{"compound": "a-InGaZnO (In:Ga:Zn = 3:1:1)", "system": "In atom (neighbours O at 2.08, 2.11, 2.21, 2.22 and 2.32 Å; nearest metal Zn at 3.19 Å; 2.2 Å from the defect) at an O vacancy (charge +2; the missing O was bonded to 3 In; nearest metals In at 2.2 Å, In at 2.2 Å, In at 2.7 Å, In at 3.4 Å and In at 3.6 Å)", "method": "HSE06 ΔSCF on r²SCAN geometries", "remark": "not checked against measurements; a learned potential made the glass; includes a lasting rearrangement of the glass; without the cell's charged background, about 0.2 eV higher per unit of positive charge", "In 3d XPS binding energy shift vs. the mean over In atoms in the defect-free film [eV]": 0.35}
{"compound": "non-crystalline In-Zn oxide of metal composition In:Zn = 2:1", "system": "In atom (neighbours O at 2.05, 2.15, 2.17 and 2.24 Å; H at 1.92 Å; nearest metal In at 3.11 Å; 1.92 Å from the defect) at an O vacancy holding one H (charge -1; as H on metal; the missing O was bonded to 3 In; nearest metals In at 2.0 Å, In at 2.0 Å, In at 2.2 Å, In at 3.3 Å and In at 3.8 Å)", "method": "HSE06 ΔSCF on r²SCAN geometries", "remark": "not checked against measurements; a learned potential made the glass; the structure isn't a minimum in HSE06; it may ionize in a larger cell; metals trap two of the electrons, and in HSE06 such forms are almost never as stable as charge +1; includes a lasting rearrangement of the glass; without the cell's charged background, about 0.2 eV higher per unit of positive charge", "In 3d XPS binding energy shift vs. the mean over In atoms in the defect-free film [eV]": 0.11}